We ran GGA-PBE on Na6O2BrCl (Fm-3m) (remark: doubtful: it includes the strain energy of another functional's geometry) and found that its mixing enthalpy with respect to Pm-3m Na3OCl and Pm-3m Na3OBr is 0.949 meV atom⁻¹.